DFT (r2SCAN) predicts that Ti2Ba2Si3O12 [No. 198] has a net magnetization of 0.00 μ_B/atom. r2SCAN+rVV10 gives CdHg2Te2Se [No. 36] a net magnetization of 0.00 μ_B/atom. DFT (r2SCAN) gives Au4Ta4C3 [No. 166] a net magnetization of 0.00 μ_B/atom. DFT-PBEsol gives AlBe4CuO6 [No. 194] a net magnetization of 0.00 μ_B/atom.